Computed values

We ran GGA-PBEsol on Y3In3Se5S (Cm) and found that its mean distance from Se to its 3 nearest neighbours is 2.851 Å and its mean distance from S to its 3 nearest neighbours is 2.691 Å.
We ran PET-OMat-S+D3(BJ) (machine-learned potential) on the neutral cadmium vacancy (V_Cd) (next to 3 Se and 1 Te) in MgCd4Se2Te3 (Cm) (relative to the pure elements, supercell of 30 atoms) and found that its defect formation energy is 2.94 eV.
When RuPtNi2Al4 (P4mm) is calculated with SevenNet-l3i5 (machine-learned potential), the lowest optical phonon at the zone centre (negative if imaginary) is 52.52 cm⁻¹.
We ran SevenNet-l3i5 (machine-learned potential) on the (110) surface of Zr6C3N2 (C2/m) (14.1 Å film) and found that its surface energy is 1.85 J/m².
We ran MACE-MPA-0 (machine-learned potential) on Ba9Bi2AsO3 (P-3m1) and found that its transverse speed of sound in a polycrystal is 1.339 km/s and its elastic Debye temperature is 138.4 K.
We ran HISS on silver tetracyanoborate (P-43m) and found that its calculated widest gap near the Fermi level is 6.717 eV and its calculated gap between filled and empty levels is 6.717 eV.
When the (001) face of rock-salt gallium phosphide (slab thickness = 5.1 Å) is calculated with GGA-PBEsol, the density of states within about 0.2 eV of the Fermi level is 0.594 states/eV per atom.
We ran LDA on SrPb2SnO (P4/mmm) and found that its energy of formation is -1.03 eV per atom.
We ran r²SCAN on Ge3C5 (Cm) and found that its volume is 10.3 Å³ per atom.
When the (11-20) face of NiPtO3 (R-3) (slab thickness = 10.3 Å) is calculated with GGA-PBEsol (remark: not the ground state), the largest spin moment on one atom is 1.221 μB.
We ran GGA-PBEsol on the (100) face of PtAu (Cmmm) (slab thickness = 5.6 Å) and found that its work function is 5.15 eV.
When the (101) face of Co3Si (I4/mcm) (slab thickness = 4.0 Å) is calculated with r²SCAN, the density of states within about 0.2 eV of the Fermi level is 0.895 states/eV per atom, the spin polarisation near the Fermi level is -39.07 % and the largest spin moment on one atom is 1.884 μB.
We ran HSE06 on manganese at the zinc position (Mn_Zn) (site 1 of 2) in Mg2CdZn2O5 (Imm2) (on 1 of 10 sublattice sites) and found that its substitution energy is -0.68 eV.
When the neutral indium vacancy (V_In) (next to 2 In, 6 Ni and 1 Sn) in Ni2InSn (Pmm2) (relative to the pure elements, supercell of 24 atoms) is calculated with r²SCAN+SOC, the defect formation energy is 1.81 eV.
Experimentally, CsH (Fm-3m) has a band gap of 4.4 eV (at zero pressure). We ran r²SCAN on the (110) face of CsCl-type cesium hydride (slab thickness = 15.8 Å) and found that its calculated smallest direct gap is 3.205 eV.
When a neutral interstitial fluorine atom (F_i) in Hf3S5Te (P31m) (relative to the pure elements, supercell of 27 atoms) is calculated with r²SCAN+D3(BJ), the defect formation energy is -1.82 eV.
When Hf2V3Pt (R-3m) is calculated with r²SCAN, the density of states within about 0.4 eV of the Fermi level is 0.794 states/eV per atom.
We ran r²SCAN+rVV10 on a neutral Sn vacancy (next to 1 As, 2 S and 3 Te) in Sn4AsTe2S (P2/m) (32-atom cell, from the pure elements) and found that its defect formation energy is 0.59 eV.
We ran r²SCAN on Ti3TaGa2C2 (P3m1) and found that its energy of formation is -0.84 eV per atom.
We ran HSE06 on the (010) surface of YBiO4 (C2/c) (5.5 Å film) and found that its mean distance to the nearest neighbour is 2.019 Å, its distance between the film's outermost nuclei is 4.784 Å and its shortest distance between two atoms is 1.981 Å.
We ran HSE06 on the neutral selenium vacancy (V_Se) (next to 3 Mo) in WMo3Se4Te4 (Pmm2) (relative to the pure elements, supercell of 24 atoms) (remark: doubtful: it includes the strain energy of another functional's geometry) and found that its defect formation energy is 3.23 eV.
When the neutral nitrogen vacancy (V_N) in InAl2NP2 (I-4m2) (supercell of 30 atoms) is calculated with HSE06 (remark: doubtful), the net spin moment of the cell is 0.480 μB and the largest spin moment on one atom is 0.015 μB.
When the (010) surface of GaAl2P3 (Cmc21) (10.0 Å film) is calculated with GGA-PBEsol, the electron affinity is 3.88 eV.
When BeZn2STe2 (P63mc) is calculated with MACE-MPA-0 (machine-learned potential) (remark: without LO-TO splitting), the top optical phonon is 472 cm⁻¹.